Simulation summary

Calculations on the [Cu(CH3S)(H2O)4]⁺ cation in water (square pyramidal, doublet, ligand bound by 1 thiol S; ligand, in any protonation state: methanethiolate) with ωB97M-V/SMD//B3LYP-D4 with no outer waters yield a Wiberg bond order from Cu to the ligand's thiol S of 0.55, a min. Cu–O(aqua) Wiberg bond order (WBO) of 0.07 and a maximum Cu–OH₂ Wiberg bond index of 0.15.